DFT results

1. zirconium (Zr) in P6_3/mmc, glide on (0001) with slip vector 1/3[1-100], 3% compressive strain normal to the plane, including the work done against the constant normal stress: DFT-r2SCAN (remark: not checked against measurements) unstable stacking energy, atoms relaxed only perpendicular to the fault plane 366 mJ/m², fractional slip displacement at the energy maximum, relaxed only along the plane normal 0.68, maximum restoring stress, relaxation along the plane normal only 4.30 GPa, generalised stacking fault energy at complete slip, with relaxation restricted to the normal direction 303 mJ/m²
2. perovskite SrHfO3 with 1 Mg for Hf and 2 La for Sr in 8 formula units, lowest arrangement found, stress-free, space group P1, pseudocubic axes a ≤ b ≤ c, single domain at 0 K and fixed strain: DFT (LDA) (remark: the same calculation in r2SCAN+rVV10 missed its lab check) lowest principal static k-value 25.6, intermediate principal static relative permittivity 25.8, maximum principal static relative permittivity 29.2
3. a 4-layer stack of WS2 in AbA BcB CbC BcB stacking, sites lettered from the bottom, anions in capitals: HSE06 on r2SCAN+rVV10 geometries (remark: not checked against measurements) vacuum-aligned VBM at Γ (upper-side vacuum) -5.568 eV, layer 1 contribution to the VBM (layers counted from the bottom) 10 %, layer 2 contribution to the VBM (layers counted from the bottom) 40 %, layer 3 contribution to the VBM (layers counted from the bottom) 40 %, layer 4 contribution to the VBM (layers counted from the bottom) 10 %, CBM at K vs. vacuum (top surface) -3.850 eV
4. fivefold-coordinated site on ScF3(100), ligand transfer F* + Hacac → acac* + HF, which hands acac to a top Sc atom (originally bonded to 5 F), simulation cell with a 1.62 nm² cross-section parallel to the surface: r2SCAN+rVV10 r(O–Sc) for the newly formed bond, product 2.01 angstrom
5. Ag-doped Ir(111) (one substitutional dopant, site 2.2 Å below the surface): rev-vdW-DF2 height h of Ag above the top atoms of the bare surface -2.19 angstrom, shift of Ag from its lattice site 0.01 angstrom, Ag–Ir nearest-neighbour distance 2.75 angstrom, net Bader charge of Ag 0.17 e, maximum relaxation distance of any host atom 0.08 angstrom
6. amorphous Si3N4 with 4.3 NH2 and 4.3 NH per nm², reaction N-H* + SiH2(NEt2)2 → N-SiH(NEt2)2* + H2 (SiH2(NEt2)2 = bis(diethylamino)silane), 2.33 nm² cell: optB88-vdW//r2SCAN+rVV10 (remark: not checked against measurements; its edge-sharing tetrahedra may be unusually reactive; one patch of a glass that a learned potential made; the slab has a lower form) energy change of reaction from isolated reactants to adsorbed products -1.11 eV, reaction energy between isolated reactants and isolated products -0.99 eV, overall reaction energy, separated reactants to separated products (annealed surface) -1.53 eV, byproduct desorption energy, E_des 0.12 eV
7. germanium (Ge), Zn at an interstitial site, net magnetization 1 μB (q = +1), 0 μB (q = 0): DFT-HSE06 (remark: such values missed their lab check) reorganization energy in charge state +1, from the optimized geometry of charge state 0 0.01 eV, dimensionless Huang–Rhys coupling constant S for the defect relaxing in charge state +1 from its charge 0 geometry 0.60, energy of the effective phonon mode at charge +1, 1D configuration coordinate for the +1/0 transition 19 meV, reorganization energy in charge state 0, from the optimized geometry of charge state +1 0.01 eV, dimensionless Huang–Rhys coupling constant S for the defect relaxing in charge state 0 from its charge +1 geometry 0.59, energy of the effective phonon mode at charge 0, 1D configuration coordinate for the +1/0 transition 19 meV
8. gas-phase reaction SiF4 + H2S → SiF3(SH) + HF: CCSD(T)//PBE0-D3(BJ) (remark: not checked against measurements) ΔH(298 K) of reaction 96.0 kJ/mol
9. gaseous Ir(acac)3, name: tris(acetylacetonato)iridium: B2GP-PLYP-D3(BJ)//ωB97X-D3(BJ) (remark: not checked against measurements; the ion is at best metastable) adiabatic electron affinity EA_ad -0.15 eV, E(neutral) − E(anion) at the anion's equilibrium geometry 0.14 eV
10. amorphous Ga2O3, O atom (bonded to 3 Ga; 3.56 Å from the defect) at interstitial H (charge +1; as a hydroxyl; nearest metals Ga at 2.4 Å, Ga at 2.5 Å, Ga at 2.6 Å, Ga at 2.6 Å and Ga at 2.7 Å): DFT-r2SCAN (remark: such values missed their lab check; a learned potential made the glass) electric quadrupole coupling constant C_Q of the O-17 nucleus 5.01 MHz, quadrupolar asymmetry parameter η_Q 0.65
11. aqueous-phase Si–O bond-breaking reaction between NH3 and Si(OH)3-OH, associative alternative to the lowest reaction path identified, at 1 M etchant with 3 more explicit waters: DLPNO-CCSD(T)/CBS//B3LYP-D4 plus ωB97M-V/SMD solvation (remark: this method missed its lab check) activation free energy at 25 °C (largest rise from the reactants or any earlier minimum) 123.4 kJ/mol
12. gas-phase dissociative ionization e⁻ + ReMe4 → ReMe3 + CH3⁺ + 2 e⁻: ωB97M-V//ωB97X-D3(BJ) (remark: not checked against measurements) thermodynamic energy threshold E_thr at 0 K 12.45 eV